Simulation summary

| Formula | Case | Theory | Remark | lg(r<sub>net</sub> / s⁻¹) per site, competing pathways excluded, T = 150 °C | lg(r<sub>net</sub> / s⁻¹) per site, competing pathways excluded, T = 250 °C | lg(r<sub>net</sub> / s⁻¹) per site, competing pathways excluded, T = 350 °C |
|---|---|---|---|---|---|---|
| amorphous SiO<sub>2</sub> surface with an OH density of 4.1 nm⁻² | reaction O-[C3H9Si]* + Ir(acac)3 → O-Ir(acac)2* + [C3H9Si]acac (Ir(acac)3 = tris(acetylacetonato)iridium) at a full inhibitor layer of (dimethylamino)trimethylsilane (bound by SiMe3(NMe2) + H* → SiC3H9* + C2H7N; 2.8 per nm²), less one molecule per cell,, 1.45 nm² cell, gas at 10 Pa | transition-state theory on HSE06-D3(BJ)//r²SCAN+rVV10 | not checked against measurements; a higher saddle may lie on the way; one patch of a glass that a learned potential made; the slab has a lower form; with estimated vibrations | -35.0 | -29.2 | -25.2 |